Na2CuFeO4 in C2/m
functional: r2SCAN+U
energy relative to the most stable decomposition products: 25 meV atom⁻¹